Computed values

Crystal	Symmetry	Theory	Volume per atom [Å3/atom]
BaMnSc2S5	Pnnm	r²SCAN	22.4
triclinic ordered BaGe0.5Si0.5P2	P-1	r²SCAN	26.0